When CsLiCeCl5 [C2/c] is calculated with r²SCAN+U, the computed least direct gap is 2.14 eV. We ran DFT (r2SCAN) on the Sr-Zn-Sn compound Sr₃Zn₂Sn₃ [Cmcm] and found that its sunlight absorbed by an opaque piece is 47 %, its daylight through a 10 nm film is 18 %, its width of hyperbolic range is 0.00 eV and its mean interband ε2 from 800 to 2500 nm is 16. When C₁₄H₁₀CuO₄ [P2₁/c] is calculated with hybrid DFT (HSE06), the computed band gap is 3.0 eV. We ran DFT (r2SCAN) on lanthanum palladium silver antimonide (La₂Pd₃AgSb₄) [P4̄m2] and found that its permittivity at 633 nm (ε1) is 3.9 and its permittivity at 633 nm (ε2) is 19. We ran r²SCAN+rVV10 on FeC₆N₂H₄Br₂ [Pmc2₁] and found that its electrons per atom (filled shells, Fe 3d) is 6.2, its band centre from the valence band top (filled shells, Fe 3d) is -3.32 eV, its electrons per atom (filled shells, C 2p) is 2.4, its band centre from the valence band top (filled shells, C 2p) is -6.46 eV, its electrons per atom (filled shells, N 2p) is 3.4 and its band centre from the valence band top (filled shells, N 2p) is -6.00 eV. We ran DFT (r2SCAN) on the 193Ir Mössbauer spectrum of IrCuGa2 [Cmme] and found that its isomer shift against Ir metal (Ir) is -1.05 mm/s. We ran r²SCAN+rVV10 shifted to the HSE06 gap on lanthanum scandium selenide (LaScSe₃) [Pnma] and found that its computed onset above band gap is 1.34 eV, its onset of direct absorption at 10 per μm is 2.47 eV, its direct absorption at 589 nm is 2.7 per μm and its efficiency of an ideal solar cell 0.5 μm thick by direct absorption is 5.7 %. We ran DFT (r2SCAN) on the Sc-Co-Pt compound Sc₄CoPt₂ [R3̄m] and found that its nearest neighbours (Sc–Pt) is 2.76 Å and its nearest neighbours (Sc–Co) is 2.78 Å. We ran DFT (r2SCAN) on CoAl6Ge2 [P-62m] and found that its interband ε2 (0.5 eV) is 19, its interband ε2 (0.75 eV) is 42, its interband ε2 (1 eV) is 40, its interband ε2 (1.25 eV) is 22, its interband ε2 (1.5 eV) is 27 and its interband ε2 (2 eV) is 40. When the Au-Sn-Bi compound Au₃Sn₂Bi₂ [C2/m] is calculated with r²SCAN+rVV10, the reflectance (450 nm) is 70 %, the reflectance (550 nm) is 69 %, the reflectance (633 nm) is 68 % and the reflectance (650 nm) is 68 %. When the Ta-Rh-Pt compound Ta₆Rh₅Pt [Immm] is calculated with DFT (r2SCAN), the interband ε2 (0.5 eV) is 40, the interband ε2 (0.75 eV) is 24, the interband ε2 (1 eV) is 19, the interband ε2 (1.25 eV) is 18, the interband ε2 (1.5 eV) is 17 and the interband ε2 (2 eV) is 28. We ran r²SCAN+rVV10 on the Y-Cu-Bi compound Y₆CuBi₂ [P6̄2m] and found that its log moment slope with log volume is 0.48 and its hydrostatic bulk modulus is 60.2 GPa. When Pu₂NI₃ [C2/m] is calculated with r²SCAN+rVV10 shifted to the HSE06 gap, the computed onset above band gap is 0.20 eV, the onset of direct absorption at 10 per μm is 1.48 eV, the direct absorption at 589 nm is 7.8 per μm and the efficiency of an ideal solar cell 0.5 μm thick by direct absorption is 27.3 %. When palladium metaarsenate (PdAs₂O₆) [Pmna] is calculated with DFT (r2SCAN), the shear modulus is 15.4 GPa, the Young's modulus is 39.1 GPa, the Poisson ratio is 0.27, the density is 4.35 g/cm³, the hydrostatic bulk modulus is 19.0 GPa and the universal anisotropy index is 3.1. We ran hybrid DFT (HSE06) on CrRuAs [Pnma] and found that its computed band gap is 0.2 eV. When barium germanide (Ba₅Ge₃) [P4/ncc] is calculated with DFT (r2SCAN), the mean Bader basin volume (Ba) is 33.8 Å³ and the mean Bader basin volume (Ge) is 45.5 Å³. When strontium uranium fluoride (SrUF₆) [Fm3̄m] is calculated with hybrid DFT (HSE06), the sizes of the largest moments within atomic spheres (U) is 1.67 μB. When the Sc-Ni-Sn compound Sc₁₂Ni₆Sn [Im3̄] is calculated with DFT (r2SCAN), the electrons per atom (filled shells, Sc 3d) is 1.9, the band centre from the Fermi level (filled shells, Sc 3d) is -1.52 eV, the electrons per atom (filled shells, Ni 3d) is 8.9, the band centre from the Fermi level (filled shells, Ni 3d) is -2.24 eV, the electrons per atom (filled shells, Sn 5s) is 1.4 and the band centre from the Fermi level (filled shells, Sn 5s) is -7.86 eV. We ran r²SCAN shifted to the HSE06 gap on CeCuInS3 [Cmcm] and found that its refractive index at long wavelengths is 3.01, its electronic permittivity is 9.06, its refractive index at 589 nm is 3.65, its birefringence at long wavelengths is 0.314, its birefringence at 589 nm is 1.041 and its onset of direct absorption at 1 per μm is 1.40 eV. When Fe4CoPt3 [I4/mmm] is calculated with DFT (r2SCAN), the site moments (Fe) is 3.23 μB and the site moments (Co) is 1.92 μB. When Ba2LaFeO6 [Fm-3m] is calculated with hybrid DFT (HSE06), the sizes of the largest moments within atomic spheres (Fe) is 2.81 μB. When calcium lanthanum yttrium selenide (CaLa₂YSe₄) [P2/m] is calculated with r²SCAN+rVV10, the electrons per atom (filled shells, La 5d) is 2.2, the electrons per atom (filled shells, La 4f) is 0.2, the band centre from the Fermi level (filled shells, La 4f) is -2.51 eV, the electrons per atom (filled shells, Y 4d) is 2.1, the electrons per atom (filled shells, Se 4p) is 4.7 and the band centre from the Fermi level (filled shells, Se 4p) is -4.60 eV. We ran DFT (r2SCAN) on Al₂IrCoFe₂Ti₂ [P4̄m2] and found that its energy above hull is 11 meV/atom, its cohesive energy is 5.33 eV/atom, its density is 8.46 g/cm³ and its formation energy with spin-orbit coupling is -0.615 eV/atom. We ran DFT (r2SCAN) on the Mg-Pt-Zn compound MgPt₂Zn₂ [P4/mbm] and found that its states at the Fermi level per eV per atom of its element (Pt 5d) is 0.13 and its states at the Fermi level per eV per atom of its element (Zn 3d) is 0.007. We ran DFT (r2SCAN) on Ti₂SrBaOSe₂F₂ [I4mm] and found that its states at the Fermi level per eV per atom of its element (Ba 5d) is 0.046, its states at the Fermi level per eV per atom of its element (Sr 4d) is 0.026, its states at the Fermi level per eV per atom of its element (Ti 3d) is 0.72, its states at the Fermi level per eV per atom of its element (O 2p) is 0.072, its states at the Fermi level per eV per atom of its element (Se 4p) is 0.014 and its states at the Fermi level per eV per atom of its element (F 2p) is 0.002. When lithium cobalt chloride (LiCoCl₃) [P2₁/m] is calculated with r²SCAN+U+rVV10, the mean Bader charge (Li) is 0.91 e, the mean Bader charge (Co) is 1.24 e and the mean Bader charge (Cl) is -0.72 e. We ran DFT (r2SCAN) on the Sc-Mg-Sn compound ScMg₂Sn₃ [Cmmm] and found that its elastic constant (C11) is 71.9 GPa, its elastic constant (C12) is 59.3 GPa, its elastic constant (C13) is 44.3 GPa, its elastic constant (C22) is 72.3 GPa, its elastic constant (C23) is 39.6 GPa and its elastic constant (C33) is 108 GPa. We ran DFT (r2SCAN) on MgZrB₂O₆ [R3̄] and found that its bulk modulus is 149 GPa. When ZrSiAs [P4/nmm] is calculated with DFT (r2SCAN), the wavelength (dip in reflectance) is 620 nm and the reflectance (dip in reflectance) is 40 %. When Ti3NbMn [C2/m] is calculated with DFT (r2SCAN), the field gradient Vzz (Nb) is 4.42 ×10²¹ V/m², the field gradient's asymmetry (Nb) is 0.95, the quadrupole coupling size (Nb) is 34.2 MHz, the highest NQR line (Nb) is 5.27 MHz, the field gradient Vzz (Mn) is 1.56 ×10²¹ V/m² and the field gradient's asymmetry (Mn) is 0.23. When thallium dysprosium copper sulfide (TlDy₂CuS₄) [Cmcm] is calculated with DFT (r2SCAN), the electron density of states mass is 1.0 m_e, the effective density of conduction states at 300 K is 2.6e+19 per cm³, the distance to the next conduction band is 0.00 eV, the hole mass is 0.96 m_e, the hole density of states mass is 1.1 m_e and the effective density of valence states at 300 K is 2.9e+19 per cm³. We ran DFT (r2SCAN) on Au₂Pd₆BP [R3̄] and found that its shear modulus is 39.1 GPa, its Young's modulus is 109 GPa, its Poisson ratio is 0.39, its density is 11.8 g/cm³, its hydrostatic bulk modulus is 165 GPa and its universal anisotropy index is 1.6.